{"formula": "YAl6", "sg": "P4/nbm", "case": "zirconium incorporated on the yttrium sublattice, 1 of 4 replaced", "xc": "r2SCAN+D3(BJ)", "DOS within ~0.4 eV of E_F [states/eV per atom]": 0.301}
{"formula": "Hf3N4", "sg": "R-3m", "xc": "r2SCAN+D3(BJ)", "calculated band gap [eV]": 1.4, "measured": "Hf3N4 (cubic Th3P4 type, I-43d): band gap 1.8 eV (nearly direct; spectroscopy combined with theory, soft X-ray spectroscopy)"}
{"formula": "Mg4Zn3O7", "sg": "Imm2", "xc": "LC-ωPBE", "calculated largest spacing between adjacent energy levels near the Fermi level [eV]": 9.605, "calculated HOMO-LUMO gap [eV]": 9.605}
{"formula": "Cd3Zn3S4Se2", "sg": "C2", "case": "(100)-oriented surface, 6.0-Å-thick slab", "xc": "rev-vdW-DF2", "calculated lowest direct band-gap energy E_dir [eV]": 1.828}
{"formula": "HfSnSSe3", "sg": "Pm", "case": "nanosheet, 1L", "xc": "HSE06+D3(BJ)", "calculated lowest direct band-gap energy E_dir [eV]": 1.361}
{"formula": "CdAl4As4Se", "sg": "Cm", "xc": "B1WC", "absorption edge at α = 10 μm⁻¹ [eV]": 3.086, "reflectance (589 nm) [%]": 26.90, "index of refraction at 589 nm": 3.155, "absorption index k at 589 nm": 0.000, "index of refraction at 193 nm": 1.836, "absorption index k at 193 nm": 2.816}
{"formula": "SiSn", "sg": "P-3m1", "case": "(10-10) surface, 7.3 Å film, hydrogen-capped", "xc": "hybrid DFT (HSE06)", "calculated lowest direct band-gap energy E_dir [eV]": 1.712, "γ (relative to bulk and molecular H2) [J/m²]": 0.232}
{"formula": "Ti2Pt2S3Se5", "sg": "Pm", "case": "neutral platinum vacancy (site 2 of 2), 24-atom simulation cell, with respect to the elemental phases", "xc": "MACE-MPA-0 (machine-learned potential)", "remark": "doubtful: it includes the strain energy of another functional's geometry", "formation energy E_f [eV]": 3.3}